## boron substituted for silicon at the (112)[1-10] symmetrical tilt grain boundary in C11b-structured MoSi₂, area per solute atom of 0.82 nm²
r2SCAN results
remark: not checked against measurements; the solute relaxes over 1 Å off that site
segregation energy from a substitutional site in bulk MoSi2 (negative if bound) (most stable site): -1.34 eV